Computed values

## tetragonal Ca2MgAu intermetallic (space group P4/mmm, no. 123), neutral Ca-site vacancy (V_Ca), supercell of 32 atoms
LDA results
DOS within ~0.4 eV of EF: 0.717 states/eV per atom

## monoclinic Ag2HgSiSe3Te (space group Cm, no. 8)
PET-OMAD-S (machine-learned potential) results
bulk modulus: 46 GPa